Compound & Symmetry & Functional & Computed direct band gap [eV] & Computed band gap in the presence of spin-orbit coupling [eV] & Computed minimum direct band gap with spin-orbit coupling [eV] \\
\hline
HfOS (hafnium oxysulfide) & P2$_{1}$3, cubic & hybrid DFT (HSE06) & 4.78 & 3.89 & 4.70 \\